Computed values

Q: What does PBEsol give for Sr3FeRuO8 in R3m, No. 160?
A: The D(E) averaged from about 0.4 eV below to about 0.4 eV above EF is 0.610 states/eV per atom, the spin polarisation in the vicinity of the Fermi level is -19.66 % and the maximum spin magnetic moment on a single atom is 0.500 μB.

Task: estimate the PBEsol result for VNiSi in Pnma, No. 62 (-1.2% uniaxial strain along [001]).
Answer: D(E) averaged from about 0.4 eV below to about 0.4 eV above EF 0.805 states/eV per atom, E_strain 1.269 meV atom⁻¹ and uniaxial stress σ (positive in tension) -2.861 GPa

Task: estimate the r²SCAN result for Ga3B4N6As in R3m.
Answer: D(E) averaged from about 0.4 eV below to about 0.4 eV above EF 0.034 states/eV per atom

Task: estimate the OFR2 result for VPd2Cu in Fmmm.
Answer: D(E) averaged from about 0.4 eV below to about 0.4 eV above EF 0.744 states/eV per atom and maximum spin magnetic moment on a single atom 1.517 μB

Task: estimate the LDA (VWN) result for Ag9InSn2 in P-6m2, No. 187 (+3% biaxial strain in the (0001) plane).
Answer: D(E) averaged from about 0.4 eV below to about 0.4 eV above EF 0.323 states/eV per atom

Task: estimate the PBEsol result for Mn8Ru3Pd in P4/mmm, No. 123 (remark: doubtful).
Answer: D(E) averaged from about 0.4 eV below to about 0.4 eV above EF 1.039 states/eV per atom, spin polarisation in the vicinity of the Fermi level 20.20 %, G_VRH 74.40 GPa, Hill-averaged Young's modulus 196.3 GPa, elastic stiffness c11 211.7 GPa and elastic stiffness c12 175.3 GPa

Q: What does LDA give for FePt2Zn in Pmmm (spins 120° spiral)?
A: The D(E) averaged from about 0.4 eV below to about 0.4 eV above EF is 0.906 states/eV per atom, the maximum spin magnetic moment on a single atom is 2.941 μB and the energy referenced to the calculation started from parallel spins is 110.2 meV per Fe atom.

Q: What does HSE12 give for Ti3Pd4Si4 in Immm?
A: The D(E) averaged from about 0.4 eV below to about 0.4 eV above EF is 0.227 states/eV per atom.